Simulation summary

We ran ωB97X-D3(BJ) on the transition state of the gas-phase reaction HfCp2Cl2 + cyclo[NHSiH2NHSiH2] → Hf(NHSiH2NHSiH2(cyclo[CHCHCHCHCH]))CpCl2 (singlet path; second reactant: a molecular model of a silazane ring of two Si; surface modeled: silicon nitride) (remark: another of the model's groups binds in the highest saddle, which may lie too low) and found that its Hf-C Mayer bond order (breaking bond) is 0.60, its Si-N Mayer bond order (breaking bond) is 0.76 and its Hf-N Mayer bond order (forming bond) is 0.57.